DFT results

According to LAK on r²SCAN geometries, an In atom (neighbours O at 2.03, 2.08, 2.11 and 2.21 Å; nearest metal Ga at 2.95 Å; 2.33 Å from the defect) at an O vacancy (charge +1; the missing O was bonded to 1 In and 2 Ga; nearest metals Ga at 2.2 Å, In at 2.3 Å, Ga at 2.9 Å, In at 2.9 Å and Zn at 3.6 Å) in InGaZnO$_4$ (amorphous) (remark: not checked against measurements; a learned potential made the glass; the isotropic part lacks core polarization; this form is never the stable one in HSE06) has an isotropic ¹¹⁵In hyperfine coupling of 1706 MHz, a principal ¹¹⁵In hyperfine value (smallest in size) of 1635 MHz, a principal ¹¹⁵In hyperfine value (middle in size) of 1646 MHz and a principal ¹¹⁵In hyperfine value (largest in size) of 1838 MHz.